Calculated properties

With r²SCAN, we obtain for a random substitutional alloy of Sc0.5Y1.5O3 in Ia-3, no. 206 a mean Y–O NN distance of 2.27 Å and a mean Sc–O NN distance of 2.17 Å.
Calculations on the L12 CrPt3 (111) surface in Pm-3m, no. 221 (outermost layer CrPt3, subsurface CrPt3) with r²SCAN yield an outward displacement of the outermost Cr atoms relative to the slab centre of 0.03 Å and an outward displacement of the outermost Pt atoms relative to the slab centre of -0.02 Å.
Calculations on the As-vacancy pair (As_Si–V_O) in alpha-quartz SiO2 in P3221, no. 154 with r²SCAN (remark: the host may rearrange around As_Si–v_O(+1)) yield a (+/0) charge transition level above the VBM of 4.02 eV.
Calculations on the hexagonal Fe1 N2 W1 (0001) surface in P63/mmc, no. 194 (outermost layer half a plane of Fe, subsurface N) with r²SCAN yield an azimuthally averaged tensile surface stress of 0.7 N/m.